When Al2Ga2SiO8 in C2/m, No. 12 is calculated with r²SCAN+D4, the volume is 10.0 Å³/atom.

We ran DFT-PBE on the (001) facet of low cristobalite (SiO2) (d_slab = 8.9 Å) and found that its mean nearest-neighbour (NN) spacing is 1.596 Å, its vertical distance between the film's topmost and bottommost nuclei is 8.128 Å and its minimum interatomic distance is 1.527 Å.

When B4PN3 in P-43m, No. 215 is calculated with DFT-r2SCAN, the average electron effective mass is 0.35 mₑ.

We ran DFT-PBE on Cd4MgSTe4(010) in Cm, No. 8 (d_slab = 4.6 Å) and found that its theoretical band-gap energy is 2.14 eV.

Measurements on NiO (R-3m) find an ordered moment of 2 μB (rhombohedral, for Ni, neutron diffraction). We ran LAK on NiO in R-3m, No. 166 and found that its largest single-site spin moment (m_max) is 1.583 Bohr magnetons.

When IrNi3Ge2Si2(100) in I4mm, No. 107 (d_slab = 11.6 Å) is calculated with DFT-PBE, the mean nearest-neighbour (NN) spacing is 2.388 Å, the vertical distance between the film's topmost and bottommost nuclei is 9.537 Å and the minimum interatomic distance is 2.311 Å.

When Mo2WNbS8 in P3m1, No. 156 is calculated with DFT (LDA), the average DOS within approximately ±0.4 eV of the Fermi level is 0.187 states/eV per atom.

When SnIn2Mg in Cmmm, No. 65 is calculated with DFT-r2SCAN, the formation energy from the elements is -0.01 eV per atom.

When the point defect V_N^× (site 2 of 3) in AlGa2N3 in Cmc21, No. 36 (24-atom supercell, elemental reference states) is calculated with MACE-MPA-0 (machine-learned potential), the ΔE_f is 3.85 eV.

When MnCoSi (Pnma) is measured, the ordered moment is 3 μB (TiNiSi type, for Mn, approximate). When MnCoSi in Pnma is calculated with DFT-PBEsol, the average DOS within approximately ±0.4 eV of the Fermi level is 0.699 states/eV per atom, the spin polarization near E_F is -21.43 % and the largest single-site spin moment (m_max) is 2.695 Bohr magnetons.

We ran DFT-PBEsol on Mg2PBr in P-6m2 and found that its lattice constant a is 4.584 Å, its c lattice constant is 5.329 Å, its crystallographic density D_x is 2.731 g/cm³, its mean nearest-neighbour (NN) spacing is 2.647 Å and its mean separation ⟨d⟩ between phosphorus and its 5 closest neighbors is 2.654 Å.

We ran PET-MAD-S 1.6 (machine-learned potential) on NbWSi4 in P21/m (remark: without LO-TO splitting) and found that its maximum zone-center phonon frequency (no LO-TO splitting) is 396 cm^-1.